orthorhombic CaCuIn<sub>2</sub> (Cmcm), r2SCAN-relaxed structure, a < c < b by HSE06 -> ballistic conductance per area (across the (001) plane) 0.342 ×10¹⁵ S/m², ballistic conductance per area (across the (100) plane) 0.423 ×10¹⁵ S/m², ballistic conductance per area (across the (010) plane) 0.341 ×10¹⁵ S/m², ballistic conductance per area (across the (110) plane) 0.425 ×10¹⁵ S/m², ballistic conductance per area (across the (101) plane) 0.407 ×10¹⁵ S/m², ballistic conductance per area (across the (011) plane) 0.359 ×10¹⁵ S/m²
tetragonal CoIn<sub>3</sub> (P4<sub>2</sub>/mnm), r2SCAN-optimized geometry by r2SCAN -> ballistic conductance per area (across the (001) plane) 0.200 ×10¹⁵ S/m², ballistic conductance per area (across the (100) plane) 0.176 ×10¹⁵ S/m², ballistic conductance per area (across the (110) plane) 0.167 ×10¹⁵ S/m², ballistic conductance per area (across the (101) plane) 0.181 ×10¹⁵ S/m², ballistic conductance per area (across the (111) plane) 0.179 ×10¹⁵ S/m²
C40 TaSi<sub>2</sub> by HSE06 (remark: not checked against measurements) -> ballistic conductance per area (across the (0001) plane) 0.341 ×10¹⁵ S/m², ballistic conductance per area (across the (10-10) plane) 0.365 ×10¹⁵ S/m², ballistic conductance per area (across the (11-20) plane) 0.382 ×10¹⁵ S/m², ballistic conductance per area (across the (10-11) plane) 0.389 ×10¹⁵ S/m², ballistic conductance per area (mean over all planes) 0.381 ×10¹⁵ S/m²
rhombohedral Li<sub>3</sub>Ga<sub>2</sub> (R-3m), r2SCAN-optimized geometry by r²SCAN+SOC -> ballistic conductance per area (across the (0001) plane) 0.425 ×10¹⁵ S/m², ballistic conductance per area (across the (10-10) plane) 0.496 ×10¹⁵ S/m², ballistic conductance per area (across the (11-20) plane) 0.493 ×10¹⁵ S/m², ballistic conductance per area (across the (10-11) plane) 0.480 ×10¹⁵ S/m²
orthorhombic SrAu<sub>2</sub> (Imma), relaxed using the r2SCAN functional, a the shortest axis and c the longest by LAK -> ballistic conductance per area (across the (111) plane) 0.387 ×10¹⁵ S/m²
orthorhombic BaNi<sub>2</sub>P<sub>4</sub>, relaxed using the r2SCAN functional, a the shortest axis and c the longest by LAK -> ballistic conductance per area (across the (001) plane) 0.238 ×10¹⁵ S/m², ballistic conductance per area (across the (100) plane) 0.266 ×10¹⁵ S/m², ballistic conductance per area (across the (010) plane) 0.363 ×10¹⁵ S/m², ballistic conductance per area (across the (110) plane) 0.317 ×10¹⁵ S/m², ballistic conductance per area (across the (101) plane) 0.283 ×10¹⁵ S/m², ballistic conductance per area (across the (011) plane) 0.348 ×10¹⁵ S/m²
MgZn2-type LuOs<sub>2</sub> by TASK (remark: not checked against measurements) -> ballistic conductance per area (across the (0001) plane) 0.927 ×10¹⁵ S/m², ballistic conductance per area (across the (10-10) plane) 0.496 ×10¹⁵ S/m², ballistic conductance per area (across the (11-20) plane) 0.506 ×10¹⁵ S/m², ballistic conductance per area (across the (10-11) plane) 0.668 ×10¹⁵ S/m², ballistic conductance per area (mean over all planes) 0.697 ×10¹⁵ S/m²
trigonal Pt<sub>2</sub>Ga<sub>3</sub> (P-3m1), r2SCAN-optimized geometry by HSE06 -> ballistic conductance per area (across the (0001) plane) 0.338 ×10¹⁵ S/m², ballistic conductance per area (across the (10-10) plane) 0.507 ×10¹⁵ S/m², ballistic conductance per area (across the (11-20) plane) 0.496 ×10¹⁵ S/m², ballistic conductance per area (across the (10-11) plane) 0.471 ×10¹⁵ S/m²
orthorhombic LaNi (Cmcm), r2SCAN-relaxed structure, a < c < b by r²SCAN+SOC -> ballistic conductance per area (across the (111) plane) 0.694 ×10¹⁵ S/m²
MnP-type MoAs (Pnma), r²SCAN meta-GGA geometry, axes labelled c, a, b from longest to shortest by r²SCAN+SOC -> ballistic conductance per area (across the (111) plane) 0.404 ×10¹⁵ S/m²
tetragonal Zr<sub>2</sub>Ni<sub>2</sub>Sn (P4/mbm) by LAK (remark: not checked against measurements; the lattice has imaginary phonons at 295 K in one or more functionals) -> ballistic conductance per area (across the (001) plane) 0.714 ×10¹⁵ S/m², ballistic conductance per area (across the (100) plane) 0.260 ×10¹⁵ S/m², ballistic conductance per area (across the (110) plane) 0.247 ×10¹⁵ S/m², ballistic conductance per area (across the (101) plane) 0.653 ×10¹⁵ S/m², ballistic conductance per area (across the (111) plane) 0.606 ×10¹⁵ S/m², ballistic conductance per area (mean over all planes) 0.439 ×10¹⁵ S/m²
Hf<sub>2</sub>InC MAX phase, r2SCAN-optimized geometry by HSE06 -> ballistic conductance per area (across the (0001) plane) 0.145 ×10¹⁵ S/m², ballistic conductance per area (across the (10-10) plane) 0.439 ×10¹⁵ S/m², ballistic conductance per area (across the (11-20) plane) 0.417 ×10¹⁵ S/m², ballistic conductance per area (across the (10-11) plane) 0.435 ×10¹⁵ S/m²